Simulation summary

Task: estimate the PBEsol result for Br₆LiRb₂Rh [P-3m1] (+3% [11-20] uniaxial strain).
Answer: lowest optical phonon frequency at Γ (imaginary shown as negative) 18.45 cm^-1, mean clamped-ion dielectric constant 3.713 and long-wavelength refractive index n∞ averaged over polarisation directions 1.927